DFT results

ScHf2Si2 (P4/mbm), Sn substituting for Si, 1 in 12
functional: HSE06
electronic density of states near the Fermi level (within about 0.4 eV): 0.596 states/eV per atom

tetragonal TiPt8 (I4/mmm), Au dopant on a Ti site (Au_Ti), Au doping level: 20%
functional: PBEsol
electronic density of states near the Fermi level (within about 0.4 eV): 0.953 states/eV per atom